| compound | space group | case | functional | remark | result | measured |
|---|---|---|---|---|---|---|
| NbNiAs | P6̄2m | at the lattice parameters of MoNiAs | GGA-PBEsol | - | DOS within ~0.2 eV of EF 0.566 states/eV per atom | - |
| CuBTeSe | Cc | - | GGA-PBEsol | doubtful | ε(0) 11.9 | - |
| ZrAuZn₄ | P6/mmm | - | HSE | - | DOS within ~0.2 eV of EF 0.359 states/eV per atom | - |
| MgScV₂N | P4/mmm | - | DFT-LDA | - | calculated bandgap 0.00 eV | - |
| CoGa₂ | P4/mmm | - | HSE | - | formation energy from the elements -0.11 eV/atom | - |
| RuPd₂NiGe₂ | P4̄m2 | - | GGA-PBEsol | - | DOS within ~0.4 eV of EF 0.822 states/eV per atom | - |
| TaW₅ | Cmmm | -2.4% uniaxial deformation along [001] | SevenNet-l3i5 (machine-learned potential) | without LO-TO splitting | ω_max(Γ) 196 1/cm | - |
| CuGe₄SSe₄ | R3m | - | GGA-PBEsol | - | calculated bandgap 0.00 eV | - |
| YNbO₄ | P2/c | - | DFT-LDA | - | mh* (harmonic average over directions) 1.733 m_0 | - |
| Na₂Li₂TiO₄ | C2/m | at the lattice parameters of Na₂Li₂HfO₄ | r²SCAN | - | calculated bandgap 3.06 eV | - |
| A15 Nb3Sn | Pm-3n | +0.8% uniaxial strain along [001] | HSE | - | calculated bandgap 0.00 eV | unstrained Nb3Sn (A15, Pm-3n): band gap = 0 eV (a metal, no gap) |
| Mg₅ZnTe₃Se₃ | R3 | - | HSE | - | calculated bandgap 2.61 eV | - |
| LaAu₂Sn₂ | P2₁/m | - | r²SCAN | - | La-site bond length averaged over the 18 nearest neighbours 3.682 Å | - |
| InGa2P3 | Cmc21 | -2.4% biaxial strain in the (100) plane | DSH | - | calculated bandgap 2.00 eV | - |
| Zn₄SSe₃ | I4̄2m | +2% [001] uniaxial strain, lateral dimensions fixed | PET-MAD-S 1.6+D3(BJ) (machine-learned potential) | - | strain energy per atom 2.521 meV per atom; σ (uniaxial, tension positive) 1.837 GPa | - |
| GaSe | C2/m | - | r²SCAN+D3(BJ) | - | lattice parameter a 16.62 Å; b 3.760 Å; lattice parameter c 9.823 Å; ρ_calc 4.996 g cm⁻³; average nearest-neighbor distance 2.436 Å; β angle of the conventional unit cell 104.9 degrees | GaSe (hexagonal): density = 5.03 g/cm³ (300 K) |